Computed values

DFT (PBE) gives LaNb3Mo (P4/nmm) (no spin) a calculated band-gap energy of 0.0 eV. hybrid DFT (HSE06) predicts that Ho₂O₂Se (P3̄m1, no. 164) (remark: 4f levels left out) has a calculated band-gap energy of 3.1 eV. DFT (r2SCAN) predicts that LaThNi₄ (Cmmm, no. 65) has a density of 9.35 g/cm3, a decomposition energy ΔE_d (compound minus competing phases) of 25 meV atom⁻¹, a cohesive energy of 5.07 eV atom⁻¹ and a DOS at the Fermi level of 0.45 per eV per atom. DFT (PBE) predicts that Th₃Ga₄ (P4̄m2, no. 115) has an average volume per atom of 24 Å^3/atom. VASP (PBE, rigid bands) gives the H–Si₁Ge₂Si₁–CH₃ slab at +1% strain with electron doping of 1.9×10¹³ cm⁻² a ΔE_g (Stark) of -17 meV, a V_G of 2.59 V and a capacitance-equivalent thickness (CET) of 1.76 nm. r²SCAN+D4 gives Ag₂SeO₄ (Fddd, no. 70) a ΔH_f of -0.6 eV atom⁻¹. As measured, Ag2SeO4 (Fddd) has a formation enthalpy of -431 kJ/mol, or -0.638 eV/atom (orthorhombic, 298 K). r²SCAN+rVV10 gives orthorhombic KCdF3 (Pnma) a magnetization M of 0.0 μB/atom. Our DFT code (r²SCAN) predicts that BP grown at 1100 °C (anion share 0) with Si at a doping level of 10^19.3 cm⁻³ has a log₁₀ of the hole density in cm⁻³ of 19.30, an acceptor binding energy of 0.0762 eV, a log10 of the compensating charge concentration in cm⁻³ of 15.65 and a μ − μ_sat of -0.0974 eV. r²SCAN+rVV10 predicts that the (21-30) surface of InAlO3 (P63/mmc) has a γ_surf of 1.6 J m⁻². DFT (r2SCAN) gives the (100) surface of BaSi₂P₂ON₆ (Pmn2₁, no. 31) (terminated at a different atomic plane) a γ_surf of 1.2 J m⁻². DFT (r2SCAN) gives Si: silicon with 2 Sn added and 3 Si removed, structure 1195c1 an energy referenced to the starting point of -0.28 eV. hybrid DFT (HSE06) gives ZnInF₃ (Pm3̄m, no. 221) a calculated min. direct gap of 3.95 eV. DFT (r2SCAN) gives the (001) surface of BaIr₂Al₂ (P4/nmm, no. 129) a γ_surf of 0.2 J m⁻². DFT (r2SCAN) gives CuAlI₄ (I4̄, no. 82) a density of 4.37 g/cm3, a decomposition energy ΔE_d (compound minus competing phases) of -24 meV atom⁻¹ and a cohesive energy of 2.69 eV atom⁻¹. hybrid DFT (HSE06) predicts that Na₂ZrI₆ (R3̄, no. 148) has a calculated min. direct gap of 2.67 eV. r²SCAN+rVV10 (on a learned potential's structures, which DFT didn't relax again where its forces were small, with any size correction from that potential's own relaxations) predicts that Ag2BeCl4 (Fd-3m) (ion: Ag, by: vacancy, directions: 3) has a silver vacancy migration energy for three-dimensional diffusion of 0.15 eV.